Calculated properties

* HCOOH* → HCO* + OH* on the Ru(101̄5) surface with 1.8 PhEt nm⁻² preadsorbed, 1.69 nm² cell, PhEt: ethylbenzene: r2SCAN+rVV10//rev-vdW-DF2 (remark: not checked against measurements; an adsorbed state may be short-lived) reaction energy E_rxn, non-interacting separate adsorbates -0.79 eV
* bare Pt(111), O atom (bonded to H and C, and to Pt of the surface) of intact adsorbed EtOH, coverage 0.94 per nm²: r2SCAN ΔSCF on r2SCAN+rVV10 geometries (remark: not checked against measurements) core-level O 1s binding-energy shift (relative to O bonded to H and C in gaseous EtOH, after adding the adsorbate-free surface's work function) -0.75 eV, initial-state part of the O 1s shift (relative to O bonded to H and C in gaseous EtOH, after adding the adsorbate-free surface's work function) 2.68 eV, final-state (screening) part of the O 1s shift (relative to O bonded to H and C in gaseous EtOH, after adding the adsorbate-free surface's work function) -3.43 eV
* amorphous In-Ga-Zn oxide (In:Ga:Zn = 2:1:3), O atom (bonded to 1 Ga and 2 Zn; 3.19 Å from the defect) at an O vacancy (charge 0; the missing O was bonded to 2 In and 2 Zn; nearest metals In at 1.6 Å, Zn at 1.8 Å, In at 2.3 Å, Zn at 2.5 Å and Zn at 3.4 Å): LAK on r2SCAN geometries (remark: such values missed their lab check; a learned potential made the glass) ¹⁷O C_Q 5.32 MHz
* SiO₂-on-Si(001) system compressed by 1.5% along both in-plane axes, Si atom (bonded to 4 Si at 2.33 to 2.34 Å; 2.6 Å from the defect's centre; 8.9 Å into the Si from the other interface) at interstitial H (charge -1; 9.0 Å into the Si from the interface) in a stack: r2SCAN ΔSCF on HSE06 geometries (remark: atoms' shifts narrowly missed their lab check; one small model of the interface; the frozen core made Si's shifts 12% too large in test molecules) Si 2p core-level shift relative to the same atom in the defect-free structure -0.57 eV
* gas-phase reaction Ta(CH₃O)₂I₃ + CH₃OH → Ta(CH₃O)₃I₂ + HI: transition-state theory with Eckart tunneling on PW6B95-D3(BJ)//ωB97X-D3(BJ) (remark: the same calculation in ωB97M-V missed its lab check on rates; overstated, as the saddle lies below the reactants) log10(k∞/cm³ molecule⁻¹ s⁻¹) at 100 °C -16.0, log10(k∞/cm³ molecule⁻¹ s⁻¹) at 200 °C -15.7, log10(k∞/cm³ molecule⁻¹ s⁻¹) at 300 °C -15.5, log10(k∞/cm³ molecule⁻¹ s⁻¹) at 400 °C -15.4
* H-covered Ge(111) with one adatom bound to each topmost Ge, etch step (*Ge)2GeF2 → the surface without it + GeF2(g) (GeF2 leaving; once the site has reacted with 1 HF), 1.25 nm² surface cell: RPBE//r2SCAN+rVV10 (remark: r2SCAN+rVV10 missed its lab check on barriers; the saddle covers only part of the step; the saddle may be that of another motion) reaction barrier 0.77 eV, overall Ea (max. rise from any state to a later one, incl. desorption) 0.77 eV
* hexafluoroacetylacetone (enol) adsorbed on hydroxylated monoclinic HfO2(001), with 7.6 bridging OH per nm², undissociated, 0.95 molecules/nm²: r2SCAN+rVV10 (remark: at best metastable, as a reacted form is lower in r2SCAN+rVV10) shortest F-Hf bond length between adsorbate and surface 2.47 angstrom, shortest O-Hf bond length between adsorbate and surface 2.18 angstrom, shortest C-O bond length between adsorbate and surface 1.42 angstrom, closest H···O hydrogen-bonding contact, surface O-H as donor 1.92 angstrom
* titanium diboride [#191], vacancy-mediated Hf diffusion, Ti-site substitutional–vacancy pair, vacancy also on the Ti site: optB86b-vdW on r2SCAN geometries (remark: the same calculation in r2SCAN missed its lab check; may not be converged with the cell's size) activation energy of diffusion at a fixed vacancy concentration 6.45 eV
* AlP (F-43m) with Be on 1.56% of the Al sites (3.8×10²⁰ cm⁻³), periodic array of neutral dopants, at the undoped r2SCAN lattice, no spin-orbit coupling: r²SCAN (remark: not checked against measurements) doping-induced valence band edge shift (aligned at the host cores) 0.061 eV, band-unfolding weight of the VBM state 95 %, Be share of the VB edge 0.8 %, CBM energy of the doped crystal relative to the pristine CBM, after alignment at the host cores 0.039 eV, conduction-band-edge spectral weight after doping 100 %, fraction of the conduction band edge state on beryllium 0.3 %
* surface reaction CH₃CHCH₂_ads → CH₃CHCH_ads + H_ads on C54-type TiSi₂(131) terminated by both Si and Ti atoms (axis convention a < b < c): optB88-vdW//rev-vdW-DF2 (remark: not checked against measurements) reaction energy E_rxn, non-interacting separate adsorbates -0.04 eV
* reaction AlHCl₂* → AlHCl* + Cl* on Al-terminated D023-ZrAl₃(110): rev-vdW-DF2 (remark: this method missed its lab check) reaction barrier measured from the adsorbed reactant 0.29 eV, ETS relative to the gas-phase reactant -1.87 eV
* tantalum carbide [#225], beryllium impurity atoms dissolved, chemical-potential range limited by precipitation of the pure elements or by vacancies forming spontaneously, without other compounds as competing phases: optB86b-vdW on r2SCAN geometries (remark: the same calculation in r2SCAN missed its lab check) equilibrium Ea for C-vacancy-assisted diffusion from the ground-state site, Ta-rich 2.66 eV, equilibrium activation energy Q for diffusion via C vacancies in the C-rich limit, measured from its lowest-energy site 3.66 eV